Simulation summary

amorphous Al2O3 with 7.2 OH per nm², surface Al atom (bonded to 4 O, and to N of the adsorbate; 1.0 Å below the adsorbate-free surface's top heavy atom) beside intact adsorbed Ta(NMe2)5, coverage 0.45 per nm² / PBEsol ΔSCF on r²SCAN+rVV10 geometries (remark: its lab check passed, but had no case like this; one small patch, and a learned potential made the glass; the surface is metastable, as it has a lower form; partly dissociated, with a bond stretched by over 18%; at best metastable, as a reacted form is lower; a bond of the surface opens) / XPS chemical shift of Al 2p3/2 from the substrate component: 0.16 eV